[DFT (r2SCAN)] Cd at the fcc Al Σ7 (321)[-111] symmetric tilt GB, solute swapped for an Al atom 1.2 Å from the plane of the boundary, one per 1.19 nm² of boundary area (remark: this method missed its lab check): segregation energy from a substitutional site in bulk Al (negative if bound) = -0.34 eV